Within MACE-MPA-0 (machine-learned potential), Pb2ZrTiO6 [Cm] is found to have a shear modulus (Hill average) of 21.18 GPa, a Young's modulus (Hill average) of 59.18 GPa, a Poisson's ratio (Hill average) of 0.397, a longitudinal speed of sound in a polycrystal of 4.068 km/s, a transverse speed of sound in a polycrystal of 1.681 km/s and an elastic Debye temperature of 232.8 K. In the lab, PbZr0.5Ti0.5O3 (alloy) shows a shear modulus of 30 GPa (ceramic, sample possibly porous).
tetragonal VCu₂LiS₄ [P4̄2m] was studied in PET-OMat-S (machine-learned potential), where its formation energy equals -0.79 eV/atom.
Within hybrid DFT (HSE06), TlCu2InCl6 [R-3] (at 2 GPa) is found to have a volume of 25.8 Å³/atom.
Within r2SCAN+SOC, cubic TaHf₃O [Pm3̄m] is found to have a density of states within about 0.2 eV of the Fermi level of 0.436 states/eV per atom.